Computed values

CuInSrS₃ (Cmcm, orthorhombic) | LDA | compression modulus: 67 GPa
B3 beryllium sulfide, +1.5% biaxial strain in the (110) plane | DSH | theoretical lowest direct bandgap: 7.087 eV
SnZnTeO₆ (P312, trigonal) | PBEsol+D3(BJ)+U | theoretical band gap E_g: 1.42 eV
Ga₃InP₃As (P3m1, trigonal) | r²SCAN (remark: without LO-TO splitting) | highest optical phonon frequency at Γ: 379 1/cm